Computed values

* amorphous HfO₂ with 6.7 OH groups/nm², surface Hf atom (bonded to 6 O, and to O of the adsorbate; 3.3 Å below the adsorbate-free surface's top heavy atom; one of 2 alike) beside intact adsorbed Ti(OMe)4, surface coverage 0.84 nm⁻²: HSE06 ΔSCF on r2SCAN+rVV10 geometries (remark: its lab check passed, but had no case like this; one small patch, and a learned potential made the glass; its calibration, in a metal, may not carry over; a bond of the surface opens; less sure for a transition metal in a compound) BE(Hf 4f7/2) relative to E_vac of the surface prior to adsorption (single-line experimental calibration) 20.49 eV
* α-cristobalite SiO₂(101) with 4.9 Q³ silanols/nm², Hf atom (in a molecule with no bond to the surface; bonded to 2 Cl and 10 C) of intact adsorbed HfCp2Cl2, surface coverage 0.61 nm⁻²: HSE06 ΔSCF on r2SCAN+rVV10 geometries (remark: its lab check passed, but had no case like this; its calibration, in a metal, may not carry over; less sure for a transition metal in a compound) BE(Hf 4f7/2) relative to E_vac of the surface prior to adsorption (single-line experimental calibration) 22.15 eV